First-principles data

Crystal; Space group; Theory; Remark; Formation energy per atom [eV per atom]; observed
NbSn2S5Se; P3m1; r2SCAN+rVV10; -; -0.73; -
AlRhCu₂Ni₂; Imm2; optB88-vdW; doubtful: it includes the strain energy of another functional's geometry; -0.10; -
Sr2V2O7; Cmcm; PBEsol; -; -2.69; -
K₂Au₂SeS₅; C2; BLYP; -; -0.57; -
UPO; P4/nmm; r2SCAN; -; -2.14; -
SnMg₅Se₄Te₂; P3m1; WC; -; -0.92; -
Sr₂PtAuAl₁₂; I4/mmm; mBEEF; -; -0.51; -
MgVBr₆; R-3; PBEsol; -; -1.12; -
BaHfP₂; R-3m; r2SCAN; -; -1.32; -
Sr₄MgO₅; I4/m; MACE-MPA-0 (machine-learned potential); -; -2.72; -
Na₂ZnTiTe₄; I-4; r2SCAN; -; -0.80; -
CaSn₂Se₃; Immm; PET-OMat-S (machine-learned potential); -; -0.94; -
NbCrB₂; Amm2; SCAN; doubtful: it includes the strain energy of another functional's geometry; -0.53; -
V₅CoSi₂; P-4m2; TM; doubtful: it includes the strain energy of another functional's geometry; -0.57; -
In₅AlP₆; Pm; HSE06; -; -0.38; -
RbKNaSb; P-3m1; SCAN; -; -0.51; -
Cs2NaRuC6N6; Fm-3m; r2SCAN; -; -0.23; -
C₄H₆O₂Se₂; P-1; r2SCAN+D4; -; -0.36; -
C6H9N3Te2; P21; PET-MAD-S 1.6+D3(BJ) (machine-learned potential); -; 0.03; -
SiP₂O₇; P6₃/m; MACE-MPA-0 (machine-learned potential); -; -2.48; -
Ba₂Ag₆In; P-3m1; HSE06; -; -0.20; -
Mg₂HgZnSeTe₃; Amm2; PET-OMat-S (machine-learned potential); -; -0.66; -
Be₄ZnSe₅; I-4m2; PBEsol; -; -0.76; -
La₂RhCuB₂N₂; P-4m2; r2SCAN; -; -1.06; -
Sn₂H₆Cl₅SeTa; Cmc2₁; r2SCAN+D3(BJ); -; -0.58; -
CH₃N₃O₂Se; P-1; r2SCAN; doubtful: it includes the strain energy of another functional's geometry; 0.08; -
TiRhCu₂; I4/mmm; r2SCAN-L; doubtful: it includes the strain energy of another functional's geometry; -0.37; -
InSb; Pmna; PBEsol; -; 0.07; InSb (cubic, F-43m): formation enthalpy -30.5 kJ/mol (298 K)
As₄Se₅; P2₁/m; r2SCAN+D4; doubtful: it includes the strain energy of another functional's geometry; -0.11; -
Hf₄IrZn₃; Pmmm; optB88-vdW; doubtful: it includes the strain energy of another functional's geometry; -0.43; -
Pb₂ZnS₃; I4/mmm; HSE06; doubtful: it includes the strain energy of another functional's geometry; -0.55; -
LaZnGa₂Al₄; P4/mmm; HSE06; doubtful: it includes the strain energy of another functional's geometry; -0.32; -